We ran r2SCAN+rVV10 on hexagonal Si3N4(10-10) grown on tetragonal CuGaSe2(110) and found that its work of separation is 1.23 J/m², its shortest distance across is 1.89 Å and its interface dipole is 0.114 eV. When K(110) on Sr-ended SrHfO3(101) (orthorhombic perovskite structure) is calculated with r2SCAN+rVV10 with HSE06 band edges, the electron barrier is 1.80 eV. When a HfS3/PbI2 heterobilayer is calculated with r2SCAN+rVV10 with HSE06 band edges (remark: this method failed a lab check: barrier for holes), the hole barrier from the lower sheet into the upper is -0.227 eV. We ran r2SCAN meta-GGA on Fe10AlB3 (Fm-3m) and found that its shear modulus is 83 GPa and its Young's modulus is 216 GPa. When Ca(001) on Al-ended Ti2AlN(0001) (211 MAX structure) is calculated with r2SCAN+rVV10, the work of separation is 1.47 J/m², the work of adhesion (at most twice the metal's surface energy) is 1.10 J/m², the contact angle is 0 degrees and the spacing is 2.49 Å. We ran r2SCAN+rVV10 on hexagonal PtSb(10-10) grown on fcc Cu(111), fit 4 and found that its work of separation is 1.71 J/m², its shortest distance across is 2.40 Å and its contact potential is -0.312 eV. When fcc Ag(111) grown on orthorhombic Ru2Si(010) is calculated with r2SCAN+rVV10, the work of separation is 2.67 J/m², the shortest distance across is 2.54 Å and the contact potential is -0.344 eV. We ran r2SCAN+rVV10 on orthorhombic Mo2C(111) grown on orthorhombic NiSi(011) and found that its work of separation is 3.78 J/m², its shortest distance across is 1.93 Å and its contact potential is -0.645 eV. We ran r2SCAN+rVV10 with HSE06 band edges on orthorhombic RuGa2(001) on an orthorhombic BaH2(001) substrate and found that its valence offset (film less substrate) is 2.78 eV and its conduction offset (film less substrate) is -0.515 eV. We ran r2SCAN+rVV10 on orthorhombic LaAsTe(001) grown on orthorhombic Ba5Sb4(001) and found that its work of separation is 0.978 J/m², its shortest distance across is 3.17 Å and its interface dipole is 1.46 eV. Experiment gives Au on MgO a work of adhesion of 0.67 J/m² ((100) face, solid metal particles, ultrahigh vacuum, HRTEM particle shape). When Au(111) bonded to MgO(110) is calculated with r2SCAN+rVV10 (remark: this method failed a lab check: a work of adhesion's change between two substrates), the work of separation is 1.28 J/m², the work of adhesion (at most twice the metal's surface energy) is 1.28 J/m² and the contact angle is 87.2 degrees. When hexagonal BaNiO3(10-10) grown on hexagonal MgTe(10-10) is calculated with r2SCAN+rVV10, the work of separation is 0.815 J/m², the shortest distance across is 2.06 Å and the interface dipole is -3.46 eV. We ran r2SCAN+rVV10 with HSE06 band edges on Bi(0001) bonded to LaScO3(100) and found that its electron barrier is 2.95 eV. We ran r2SCAN+rVV10 on cubic SrO(100) grown on hexagonal BN(0001) and found that its work of separation is 0.370 J/m², its shortest distance across is 3.21 Å and its interface dipole is 0.296 eV. When α-SrTa2O6(100) grown on cubic GaP(110) is calculated with r2SCAN+rVV10, the work of separation is 1.05 J/m², the shortest distance across is 2.03 Å and the interface dipole is -2.18 eV. When mullite-type Bi2Al4O9(100) grown on cubic ZrOS(110) is calculated with r2SCAN+rVV10, the work of separation is 0.771 J/m², the shortest distance across is 2.00 Å and the interface dipole is -1.17 eV.